Calculated properties

Crystal & Symmetry & System & Functional & Remark & Result & experiment \\
\hline
CoFeMn2Ni2Pt2 & P4mm & superlattice with 1/1 periodicity & PBEsol & - & enthalpy of formation -0.04 eV/atom & - \\
Ir & - & - & PBEsol & - & ρ 22.67 g/cm^3; average nearest-neighbor distance 2.711 Å; unit-cell parameter a 3.833 Å; mean interatomic distance between iridium and its 12 nearest neighbouring atoms 2.711 Å & density 22.65 g/cm³ (fcc, 0 K), a = 3.83 Å (fcc, 298 K) \\
4H-Ag & - & - & r2SCAN & - & average DOS within approximately ±0.4 eV of the Fermi level 0.261 states/eV per atom & - \\
ordered In0.25Al0.75P & Amm2 & - & TASK & - & computed bandgap energy 2.29 eV & - \\
CoNiSi2 & Pmm2 & - & PBE & - & computed bandgap energy 0.00 eV & - \\
ZrTiSi2 & Pmn21 & - & AM05 & doubtful: it includes the strain energy of another functional's geometry & enthalpy of formation -0.94 eV/atom & - \\
SSe2Sn2Te & P2/m & superlattice with 2/2 periodicity & PBE+D3(BJ) & - & computed bandgap energy 0.00 eV & - \\
A-Gd2O3 & - & - & r2SCAN & - & magnetic moment 2.80 Bohr magnetons per atom & - \\
InGaSSe & - & sheet & r2SCAN+D3(BJ) & doubtful & E_vac − E_VBM 6.61 eV & - \\
CoRhRuTi & Pmmm & - & SevenNet-0 (machine-learned potential) & - & Debye temperature from elastic constants 296.2 K & - \\
PdPtAu2 & P-6m2 & 4 + 4 superlattice & PBEsol & - & computed bandgap energy 0.00 eV & - \\
SbGaSe2Te & - & sheet, two layers, parallel, Se over Te & PBE+D3(BJ) & - & computed bandgap energy 0.00 eV & - \\